MnP-type PdSi
functional: DFT (LDA)
density of states within about 0.4 eV of the Fermi energy: 0.280 states/eV per atom

Al2Mo3Ti3C4 [No. 156], -2% biaxial strain in the (10-10) plane
functional: DFT-PBE
density of states within about 0.4 eV of the Fermi energy: 0.426 states/eV per atom
strain energy: 12.67 meV atom⁻¹
⟨σ∥⟩ (tension positive): -8.260 GPa

Pt3VSe8 [No. 164]
functional: PBE+D3(BJ)
density of states within about 0.4 eV of the Fermi energy: 0.383 states/eV per atom
spin polarisation of the electronic states near the Fermi level: 42.67 %
largest atomic spin magnetic moment: 1.579 Bohr magnetons

SnVTe4 [No. 156], no spin
functional: PBE+D3(BJ)
density of states within about 0.4 eV of the Fermi energy: 0.931 states/eV per atom
energy relative to the solution obtained from ferromagnetic initial spins: 220.2 meV per V atom

NbTaN2 [No. 6], +1% uniaxial strain along [100]
functional: DFT-PBEsol
density of states within about 0.4 eV of the Fermi energy: 0.133 states/eV per atom
strain energy: 1.452 meV atom⁻¹
longitudinal stress in uniaxial tension (+) or compression (−): 4.289 GPa

MoW2VS8 [No. 156], at 1 GPa
functional: PBE+D3(BJ)
density of states within about 0.4 eV of the Fermi energy: 0.160 states/eV per atom
spin polarisation of the electronic states near the Fermi level: -21.70 %
largest atomic spin magnetic moment: 0.688 Bohr magnetons

MoZrN2 [No. 156]
functional: SCAN
density of states within about 0.4 eV of the Fermi energy: 0.378 states/eV per atom

W3NbSe8 [No. 25], +3.6% uniaxial strain along [100], other dimensions held
functional: rev-vdW-DF2
density of states within about 0.4 eV of the Fermi energy: 0.257 states/eV per atom

Ir2MoZrSi2 [No. 26], at 2 GPa
functional: DFT-PBE
density of states within about 0.4 eV of the Fermi energy: 0.501 states/eV per atom

Nb4TaHfN6 [No. 6], -2.4% uniaxial strain along [010]
functional: DFT-PBEsol
remark: doubtful: it relaxed to a cell whose proportions differ from the given one's by over 8%
density of states within about 0.4 eV of the Fermi energy: 0.278 states/eV per atom
strain energy: 10.76 meV atom⁻¹
longitudinal stress in uniaxial tension (+) or compression (−): -13.63 GPa

SnAlSr [No. 194]
functional: DFT-r2SCAN
density of states within about 0.4 eV of the Fermi energy: 0.213 states/eV per atom

NbHfGe2O8 [No. 119]
functional: DFT (LDA)
remark: doubtful
density of states within about 0.4 eV of the Fermi energy: 0.316 states/eV per atom

Zr7Co6 [R-3m], on the lattice of Nb7Co6
functional: DFT-r2SCAN
density of states within about 0.4 eV of the Fermi energy: 0.815 states/eV per atom

Ni3CoSi8 [No. 166], +2% uniaxial strain along [100]
functional: r²SCAN+rVV10
density of states within about 0.4 eV of the Fermi energy: 0.186 states/eV per atom
strain energy: 2.990 meV atom⁻¹
longitudinal stress in uniaxial tension (+) or compression (−): 4.044 GPa

Si7C [No. 12], +1.5% biaxial strain in the (001) plane
functional: WC
density of states within about 0.4 eV of the Fermi energy: 0.088 states/eV per atom

C14 Al2Hf [No. 194], +3% biaxial strain in the (0001) plane, other dimensions held
functional: DFT-r2SCAN
remark: doubtful: the average over energy may be far from the value at the Fermi level itself, and can even change the other way
density of states within about 0.4 eV of the Fermi energy: 0.359 states/eV per atom